| formula | space group | system | functional | remark | result |
|---|---|---|---|---|---|
| a-SiO2 (4.1 OH/nm²) | - | reaction [C2H3O2]* + Mo(C6H6)2 → [C2H3O2]Mo(C6H6)* + C6H6 at a full inhibitor layer of acetic acid (bound by AcOH + OH* → C2H3O2* + H2O; 3.4 per nm²), less one molecule per cell,, lateral cell area 1.45 nm², under 10 Pa of gas | transition-state theory on r2SCAN+rVV10 | not checked against measurements; a structure isn't fully relaxed; from a constrained structure, not a true saddle; one patch of a glass that a learned potential made; the slab has a lower form; with estimated vibrations | log10 of the net rate per site in s⁻¹ at 150 °C, ignoring competing reactions -15.0; log10 of the net rate per site in s⁻¹ at 250 °C, ignoring competing reactions -12.3; log10 of the net rate per site in s⁻¹ at 350 °C, ignoring competing reactions -10.4 |
| polar orthorhombic (Pca21) Hf0.5Zr0.5O2 with Gd on 12.5% of the cation sites and Nb on 12.5% of the cation sites | - | fully relaxed, one Hf12Zr12Gd4Nb4O64 SQS, uniform switching through the tetragonal P4_2/nmc structure | PBEsol | not checked against measurements | polarisation switching barrier 28.7 meV per formula unit; energy of the polarization-reversed state with respect to the starting state, for a fixed dopant arrangement -4.9 meV per formula unit; c-axis spontaneous polarization, half the polarization change on switching 53.1 μC/cm2 |
| antipolar orthorhombic (Pbca) HfO2 with Ti on 9.38% of the cation sites | - | stress-free, one quasi-random Hf29Ti3O64 cell | r2SCAN+rVV10 | - | V per cation 32.40 Å^3 |
| an isolated pair of neutral Ni and Xe atoms | - | lowest electronic state found, spin-unrestricted | scalar-relativistic r2SCAN | - | ⟨S^2⟩ at 0.7 Å separation 0.23; ⟨S^2⟩ at 0.8 Å separation 0.00; ⟨S^2⟩ at 0.9 Å separation 0.00; ⟨S^2⟩ at 1 Å separation 0.00; ⟨S^2⟩ at 1.1 Å separation 0.00; ⟨S^2⟩ at 1.2 Å separation 0.00 |
| (0001) surface of β-Si3N4 terminated by OH (6.0 nm⁻²) and NH (6.0 nm⁻²) | - | etch step (*N)SiF3 + HF(g) + NH3(g) → *NH + NH3(g) + SiF4(g) (HF breaking the last Si-N back bond, with NH3 as the proton's relay; once the site has reacted with 2 HF), lateral cell size: 1.50 nm² | transition-state theory on RPBE//r2SCAN+rVV10 | r2SCAN+rVV10 missed its lab check on barriers; a lower adsorbed state, with the proton already passed, may exist; a proton is already shared or passed in the adsorbed state; the surface is metastable, as it has a lower form | log10 k (k in s⁻¹, reaction from the adsorbed state, 25 °C) -13.2; log10 k (k in s⁻¹, reaction from the adsorbed state, 250 °C) -2.2; log10 k (k in s⁻¹, reaction from the adsorbed state, 600 °C) 3.7 |
| ScF3(100) at its fivefold site | - | reaction Sc* + 3 F* + Hacac(g) → Sc vacancy + ScF2(acac)(g) + HF(g) at a top Sc atom (originally bonded to 5 F), 1.62 nm² cell | RPBE//r2SCAN+rVV10 | r2SCAN+rVV10 missed its lab check on which materials etch; the vacancy's form may be peculiar to r2SCAN+rVV10 | overall reaction energy, normalized per atom removed 3.97 eV |
| polar orthorhombic (Pca21) Hf0.5Zr0.5O2 with Al on 6.25% of the cation sites and Ta on 6.25% of the cation sites | - | cell and ions relaxed to zero stress, single Hf14Zr14Al2Ta2O64 SQS cell | HSE06 | not checked against measurements | calculated band gap (counting any defect levels) 5.42 eV |
| a-HfO2 (6.7 OH/nm²) | - | reaction ZrCp(NMe2)3 → Zr(C5H5)(NMe2)2* + NMe2* (ZrCp(NMe2)3 = (cyclopentadienyl)tris(dimethylamido)zirconium), 1.19 nm² periodic slab model | r2SCAN+rVV10 | this method missed its lab check on barriers; a lower path may exist; one patch of a glass that a learned potential made; the saddle may be that of another motion | energy of the transition state with respect to the separated reactants -0.30 eV |
| the aqueous cleavage of the Sc-O bond of Sc(OH)F(H2O)-OSc(OH)2(H2O) (a cluster model of Sc2O3) by HCl | - | 3 further explicit waters, etchant at 1 mol/L, its parts already together, a path on which the metal first binds the new group | ωB97M-V/SMD//B3LYP-D4 | this method missed its lab check; includes the metal's uptake of water; the metal may hold too few waters; forms with a further bridge, which can be much lower, were left out | free energy of the pre-reaction complex with respect to the isolated reactants at 25 °C -130.8 kJ/mol; Gibbs energy change at 25 °C from the separated reactants to the first intermediate (bond uncleaved, metal bearing a new group other than water) -117.7 kJ/mol; ΔG(TS2, 2 H transfers) vs. separated reactants at 25 °C -69.7 kJ/mol; ΔG of the second intermediate vs. separated reactants (bond intact, new ligand other than H2O on the metal, 25 °C) -80.3 kJ/mol; Gibbs free energy of TS3 (Sc-O bond cleavage) relative to the separated reactants at 25 °C -71.9 kJ/mol; ΔGPC relative to isolated reactants (T = 25 °C) -109.2 kJ/mol |
| cubic Mo3Si | Pm-3n | off-center Cl_Mo | LAK + defect scattering theory | not checked against measurements | residual resistivity per atomic percent in the dilute limit 18.8 μΩ cm per at.% |
| AsGa | - | As on the Ga site (AsGa), charge +1, spin 1/2, about Td symmetry, nucleus: As with 4 As at 2.53 to 2.54 Å, part of the defect, 2.53 Å from the atom with the most spin | r2SCAN on HSE06 geometries | - | ⁷⁵As NQCC 0.00 MHz; N↑ − N↓ in the atom's Voronoi cell 0.046 electrons |
| alpha-Al2O3 | - | substitutional Na impurity at the Al site (NaAl), net charge -2 e | r2SCAN | such values missed their lab check, which had only other elements | initial-state Al 2p BE shift vs. pristine bulk (one atom, 2.7 Å from defect center) -1.15 eV; ΔEB(Al 2p) relative to the perfect crystal (initial state, mean of 3 atoms 2.8 Å from the defect centre) -0.98 eV; ΔEB(Al 2p) relative to the perfect crystal (initial state, mean of 3 atoms 3.1 Å from the defect centre) -0.90 eV |
| the aqueous cleavage of the Si-O bond of SiF3-OSO2OH (a cluster model of SiO2 in sulfuric acid) by water (helped by H3PO4) | - | 3 further explicit waters, etchant at 1 mol/L, associative path | r2SCAN-D4/SMD//B3LYP-D4 | this method missed its lab check | free energy of the pre-reaction complex with respect to the isolated reactants at 25 °C -53.0 kJ/mol; Gibbs free energy of the first transition state (Si-O bond formation) relative to the separated reactants at 25 °C -37.7 kJ/mol; free energy of intermediate 1 (adduct) at 25 °C with respect to the separated reactants -61.2 kJ/mol; Gibbs free energy of TS2 (Si–O bond formation) relative to the separated reactants at 25 °C -31.5 kJ/mol; G(INT2, adduct) − G(separated reactants) at 25 °C -64.8 kJ/mol; Gibbs energy ΔG at 25 °C of the third intermediate (an adduct) referenced to infinitely separated reactants -54.8 kJ/mol |
| gas-phase dissociative electron attachment e⁻ + AgMe → Ag⁻ + CH3 | - | - | PBE0-D3(BJ)//ωB97X-D3(BJ) | not checked against measurements | thermodynamic threshold energy at 0 K 0.61 eV |
| Σ39 (752)[-111] symmetric tilt grain boundary in CsCl-type IrAl | - | - | PBEsol | not checked against measurements | grain boundary energy 1.410 J/m^2 |
| Mo(110) with half a monolayer of O adsorbed at three-fold hollows in a (2×1) pattern | - | surface O atom (bonded to 3 Mo, and to Al of the adsorbate; 0.2 Å above the adsorbate-free surface's top heavy atom; one of 2 alike) beside reacted AlMe2Cl (split into CH3AlCl (on Mo and O) and CH3 (on Mo)), surface coverage 0.89 nm⁻² | PBEsol ΔSCF on r2SCAN+rVV10 geometries | its lab check passed, but had no case like this; other products may be lower | O 1s core-level binding energy (CLBE, Fermi-level reference, aligned to one measured peak) 531.17 eV |
| w-Al0.67Sc0.33N:(Hf,C) with Hf substituting 2.08% of cations and C substituting 2.08% of anions | - | cell and ions relaxed to zero stress, single Al31Sc16HfCN47 SQS cell | LDA | the same calculation in r2SCAN+rVV10 missed its lab check | in-plane optical dielectric constant (perpendicular to c) 5.53; high-frequency relative permittivity ε∞ along c 5.88 |
| amorphous In-Ga-Zn oxide (In:Ga:Zn = 3:1:1) | - | In atom (neighbours O at 2.09, 2.14, 2.20 and 2.24 Å; H at 1.82 Å; nearest metal Ga at 3.17 Å; 1.82 Å from the defect) at an O vacancy holding two H (charge +2; as one H on metal and a hydroxyl; the missing O was bonded to 3 In; nearest metals In at 1.8 Å, In at 2.5 Å, In at 2.7 Å, Zn at 3.3 Å and In at 3.5 Å) | r2SCAN | not checked against measurements; a learned potential made the glass; without the cell's charged background, about 0.2 eV higher per unit of positive charge; with the core hole its sign may differ | In 1s BE shift (initial state only) vs. mean In BE of the defect-free film 0.40 eV; initial-state contribution to the In 1s binding energy shift, referenced to the same atom with no defect present 0.29 eV |
| tetragonal Cu2LuSi2 | I4/mmm | r2SCAN lattice parameters and atomic positions | r2SCAN + Boltzmann transport with a constant mean free path | this method missed its lab check | ordinary low-field Hall coefficient RH for B ∥ a at 295 K (negative for electrons) 2.77 ×10⁻¹⁰ m³/C; weak-field ordinary Hall constant at 295 K for a c-axis field (positive if hole-like) 1.26 ×10⁻¹⁰ m³/C; ordinary Hall effect (OHE) coefficient averaged over orientations at 295 K (weak field, negative for electrons) 2.27 ×10⁻¹⁰ m³/C |
| bond scission of adsorbed CHNH2 that gives CHNH* and H* on ruthenium (0001) | - | - | harmonic transition-state theory on rev-vdW-DF2 | this method missed its lab check on barriers | decadic logarithm of the forward rate coefficient in s⁻¹ at 200 °C 4.1; decadic logarithm of the forward rate coefficient in s⁻¹ at 300 °C 5.7; decadic logarithm of the forward rate coefficient in s⁻¹ at 400 °C 6.9; 300 °C reverse rate constant per site at unit coverages, log10(k/s⁻¹) 0.4 |
| the aqueous cleavage of the Al-O bond of Al(OH)2(H2O)-OAl(OH)2(H2O) (a cluster model of Al2O3) by NH3 | - | 3 further explicit waters, etchant at 1 mol/L, a path on which the metal first binds the new group | ωB97M-V/SMD//B3LYP-D4 | this method missed its lab check; the metal has fewer neighbors than in many solids, so may react far more easily than its film; the metal may hold too few waters; ωB97M-V's barriers on metals are below measured ones; forms with a further bridge, which can be much lower, were left out | Gibbs free energy of activation ΔG‡ at 25 °C for the greatest climb from the reactants or any previously reached minimum 49.9 kJ/mol; common logarithm of the transition-state theory (TST) rate per bond per second in 1 molar etchant at 25 °C 4.1 |
| N on O's site with added H near the interface of amorphous SiO2 on amorphous InGaZnO4 (model 2) | - | 1.5 Å into the amorphous InGaZnO4 from interface 1 | TASK | one site in one model; one charge is only metastable; the glass itself may hold the carrier; the passivant doesn't stay bonded at the defect; the same calculation in HSE06 missed its lab check | (+1/0) charge transition level above the VBM of amorphous InGaZnO4 -0.49 eV |
| hexagonal MoP | P-6m2 | Mo vacancy hopping, self-diffusion, X-rich limits taken at the pure elements or where vacancies form spontaneously, without other compounds of the system | optB86b-vdW on r2SCAN geometries | the same calculation in r2SCAN missed its lab check; a structure wasn't relaxed in its final electronic state; a saddle isn't fully relaxed; diffusion in real samples may be far faster | activation energy of diffusion with equilibrium vacancies, Mo-rich 6.22 eV; activation energy of diffusion with equilibrium vacancies, P-rich 4.84 eV |
| gas-phase reaction Y(Me-amd)3 → Y(Me-amd)2 + Me-amd | - | Me-amd: N,N'-dimethylacetamidinato | PBE0-D3(BJ) | not checked against measurements | bond dissociation energy at 298 K (as an enthalpy) 455.4 kJ/mol; reaction entropy at 298 K and 1 bar 191 J/(mol K) |